First-principles data

At the r2SCAN+rVV10 level, bis(tert-butylimido)bis(dimethylamido)molybdenum adsorbed on a full inhibitor layer of aniline (bound by aniline → C6H6N* + ½ H2; 2.7 per nm²), less one molecule per cell, on clean W(110) surface (in-plane cell area 1.48 nm²) (remark: not checked against measurements) shows a molecular adsorption energy (negative if bound) of -1.25 eV.

According to rev-vdW-DF2//r2SCAN+rVV10, tris(methylcyclopentadienyl)yttrium adsorbed on a full inhibitor layer of aniline (bound by aniline → C6H6N* + ½ H2; 4.5 per nm²) on bare TiN(100) (1.78 nm² cell) (remark: not checked against measurements) has a molecular adsorption energy (negative if bound) of -0.47 eV.

According to HSE06-D3(BJ)//r2SCAN+rVV10, tris(methylcyclopentadienyl)yttrium adsorbed on a full inhibitor layer of (dimethylamino)trimethylsilane (bound by SiMe3(NMe2) + H* → SiC3H9* + C2H7N; 2.5 per nm²), less one molecule per cell, on amorphous HfO₂ with 6.7×10¹⁴ OH/cm² (in-plane cell area 1.19 nm²) (remark: not checked against measurements; one patch of a glass that a learned potential made) has a molecular adsorption energy (negative if bound) of -1.25 eV.

According to ωB97M-V//r2SCAN+rVV10, H2 adsorbed on a full inhibitor layer of (dimethylamino)dimethyl(octyl)silane (bound by SiMe2(nOct)(NMe2) + H* → SiC10H23* + C2H7N; 0.7 per nm²) on methylated a-SiO₂ (SiOCH model) with 2.8 Si-CH₃ and 1.4 OH per nm² (in-plane cell area 1.45 nm²) (remark: r2SCAN+rVV10 missed its lab check on layers' densities and losses; one patch of a glass that a learned potential made; the slab may have a lower form) has a molecular adsorption energy (negative if bound) of -0.10 eV.

At the r2SCAN+rVV10 level, bis(ethylcyclopentadienyl)ruthenium adsorbed on a full inhibitor layer of butyltrihydroxysilane (bound by Si(nBu)(OH)3 → SiC4H11O3* + ½ H2; 5.1 per nm²) on clean Ru(0001) surface (in-plane cell area 1.57 nm²) (remark: not checked against measurements) shows a molecular adsorption energy (negative if bound) of -0.70 eV.

At the r2SCAN+rVV10 level, H2 adsorbed on a full inhibitor layer of CF3COOH (bound by CF3COOH → C2O2F3* + ½ H2; 6.1 per nm²) on clean Cu(111) surface (in-plane cell area 1.48 nm²) (remark: this method missed its lab check on layers' densities and losses) shows a molecular adsorption energy (negative if bound) of -0.04 eV.